First-principles data

formula; case; method; remark; result
anatase TiO2 with 1 Ti replaced by Zr in a supercell of 16 formula units; stress-free, space group P-4m2, the ideal anatase cell's axes a ≤ b, single domain at 0 K and fixed strain; PBEsol; the same calculation in r2SCAN+rVV10 missed its lab check; "mean static dielectric constant ε0 57.2; εa(0) 71.6; zero-frequency dielectric constant for E ∥ b 71.6; static permittivity parallel to the c axis 28.3"
polar orthorhombic (Pca21) HfO2 with Eu on 6.25% of the cation sites and compensating vacancies on 1.56% of the O sites; stress-free, one quasi-random Hf30Eu2O63 cell; LDA; -; "mean static k value at fixed strain 21.5; long-axis (a) static dielectric constant, strain-clamped 19.1; ε22^S (static) 23.2; static k value along the polar c axis at fixed strain 22.1"
P21/c monoclinic phase of Hf0.5Zr0.5O2 with Ce dopants occupying 6.25% of cation sites; polar-phase (001) in-plane lattice, ε∥ = +1%, this phase in its lowest-energy epitaxial orientation, single quasirandom Hf15Zr15Ce2O64 supercell; LDA; not checked against measurements; "mean static k value at fixed strain 19.9; clamped out-of-plane static dielectric constant with the long axis normal to the film and the 2-fold axis in-plane 16.5; average ion-clamped dielectric constant ε∞ 5.32; lowest principal low-frequency permittivity at constant strain, electronic plus ionic 16.2; intermediate principal static κ at fixed strain 21.1; greatest principal value of the static relative permittivity tensor at zero strain change 22.4"
Be-doped rock-salt MgO (1 Be replacing Mg in 16 formula units); (111) film at +1% biaxial strain, space group Cm, pseudocubic axes a ≤ b ≤ c, single domain at 0 K and fixed strain; PBEsol; "the same calculation in r2SCAN+rVV10 missed its lab check; r2SCAN+rVV10 misses the rise in permittivity seen in real (Be,Mg)O films"; "mean static dielectric constant ε0 10.8; static dielectric constant perpendicular to the film 10.6; εa(0) 10.7; zero-frequency dielectric constant for E ∥ b 10.8; static permittivity parallel to the c axis 10.8"
P21/c Hf0.5Zr0.5O2 with 9.38% of the cations replaced by Co, charge-balanced by O vacancies at 4.69% site concentration; zero external stress, random alloy modelled by one Zr15Hf14Co3O61 SQS; HSE06; -; "mean static k value at fixed strain 17.3; lowest principal low-frequency permittivity at constant strain, electronic plus ionic 15.3; intermediate principal static κ at fixed strain 18.0; greatest principal value of the static relative permittivity tensor at zero strain change 18.6"
polar orthorhombic Hf0.75Zr0.25O2 (space group 29) with cation-site La at 6.25% and compensating O vacancies on 1.56% of the O sublattice; zero external stress, random alloy modelled by one Hf23Zr7La2O63 SQS; r²SCAN+rVV10; -; "mean static k value at fixed strain 22.8; long-axis (a) static dielectric constant, strain-clamped 20.3; ε22^S (static) 23.9; static k value along the polar c axis at fixed strain 24.2"
rutile-structured TiO2 with 2 aluminum substituted for titanium and 1 missing oxygen atom per 16 formula units; lowest-energy configuration found, (110) film epitaxially strained to MoO2, space group C2, ideal rutile axes with a ≤ b, single domain at 0 K and constant strain; r²SCAN+rVV10 with PBEsol's Born charges and ε∞; "this method missed its lab check; the rutile cell can't hold a distortion that may lower it; functionals disagree on whether it's polar; for one orientation of the dopants; undoped rutile TiO2 comes out much too soft"; "mean static dielectric constant ε0 385; static dielectric constant perpendicular to the film 53.2; εa(0) 181; zero-frequency dielectric constant for E ∥ b 181; static permittivity parallel to the c axis 790"
polar orthorhombic ZrO2 (space group 29) with cation-site Sr at 3.12% and compensating O vacancies on 1.56% of the O sublattice; (111) growth plane, -3% biaxial strain, disorder represented by a single quasi-random Zr31SrO63 supercell; r²SCAN+rVV10; not checked against measurements; "mean static k value at fixed strain 24.4; clamped out-of-plane dielectric constant of the film (static) 26.3; average ion-clamped dielectric constant ε∞ 5.01; long-axis (a) static dielectric constant, strain-clamped 20.1; ε22^S (static) 23.8; static k value along the polar c axis at fixed strain 29.2"